amorphous phase of In-Ga-Zn-O with 4:1:1 cation stoichiometry, Ga atom (bonded to 4 O at 1.83 to 1.94 Å), melt-quench model no. 6, without defects
functional: r²SCAN
remark: such values missed their lab check; a learned potential made the glass; the sign means little, as η is near 1
C_Q(⁷¹Ga): 16.7 MHz
quadrupolar asymmetry parameter ηQ: 0.98

(101)-oriented alpha-cristobalite SiO2 with 4.9 Q3 Si-OH surface sites per nm², band of the O-H stretch of weakly hydrogen-bonded OH bonded to Si (the lower in wavenumber of 2 such; 2 modes per cell) at the reacting site before the step O-H* + SiMe2(NMe2)2 → O-SiMe(NMe2)2* + CH4, supercell cross-section 1.6 nm²
functional: GGA-PBEsol
bond length averaged over the stretching bonds: 0.985 Å

hydroxylated (0001) surface of α-Al2O3 at a bridging OH coverage of 15.3 nm⁻², band of the symmetric Si-C stretch of CH3 bonded to Si (one mode per cell) at the reacting site before the step O-SiMe3* + AlMe3 → O-AlMe2* + SiMe4 (earlier: SiMe3(NMe2) binds at O-H and loses NMe2 as HNMe2), supercell cross-section 1.4 nm²
functional: rev-vdW-DF2
remark: not checked against measurements
absolute IR intensity A per cell (E-field perpendicular to the surface): 15 km/mol

a-In-Ga-O (cation ratio In:Ga = 1:5), O atom (of a hydroxyl; neighbours Ga at 1.88 Å (which has 4 O), In at 2.14 Å (6 O); H at 0.973 Å; 0.97 Å from the defect) at interstitial H (charge +1; as a hydroxyl; nearest metals Ga at 2.4 Å, Ga at 2.6 Å, In at 2.7 Å, Ga at 2.9 Å and Ga at 3.6 Å), 1 eV broadening applied, energy calibrant: measured ZnO peak
functional: r²SCAN with half a core hole
remark: not checked against measurements; a learned potential made the glass
σ_peak (O K-edge absorption, 1st of 3 peaks): 1.30 Mb
O K-edge XAS intensity at the top of peak 2 of 3 (as a cross section): 1.20 Mb
oxygen K-edge X-ray absorption cross section at peak 3 of 3: 0.62 Mb